Computed values

r2SCAN+rVV10 gives a single adatom of Ni on a one-layer-thick MoS2 sheet a nearest-neighbor S distance at the lowest-energy site of 2.10 Å, a vertical adatom height in the most favourable adsorption site, referenced to the clean surface's outermost atom of 0.96 Å, a Bader partial charge at the energetically preferred site of 0.41 e and a Hirshfeld spin moment (absolute value) of the adsorbed atom at its global-minimum adsorption site of 0.00 μB.
r2SCAN+rVV10 gives an individual silicon adatom on the surface of monolayer 1T-HfS2 (remark: may depend on the cell and k-mesh) a nearest-neighbour distance to S at the saddle point for the most facile hop of 2.25 Å, a Δz from the clean surface's topmost atom, at the saddle point of the hop with the lowest activation energy of 1.34 Å, a Bader charge at the transition state of the lowest-barrier hop of 1.20 e and an adatom spin moment magnitude (Hirshfeld) at the lowest-barrier hopping saddle point of 0.18 μB.